Compound & Space group & Theory & Cell volume per atom [Å³ per atom] \\
\hline
orthorhombic BiAlSe & Cmc2$_{1}$ & PET-OMat-S (machine-learned potential) & 30 \\